When a slab model of the orthorhombic Pca21 ZrO2 (001) surface (free-standing, 2 cation layers) (pristine surfaces, polar along [001], lateral lattice parameters relaxed, initial cell areas, faces identified by the initial polarization) is calculated with LDA on r2SCAN+rVV10 geometries (remark: not checked against measurements), the energy of the parent bulk crystal relative to the bulk monoclinic (P21/c) phase is 40.1 meV per cation.
When a freestanding polar orthorhombic (Pmn2_1) HfO2 (011) slab with 2 cation layers (bare slab, face polarity assigned from the unrelaxed cut, indices in the 3.4 × 5.1 × 3.8 Å basis) is calculated with r2SCAN+rVV10 (remark: not checked against measurements), the energy of the parent bulk crystal relative to the bulk monoclinic (P21/c) phase is 109.9 meV per cation.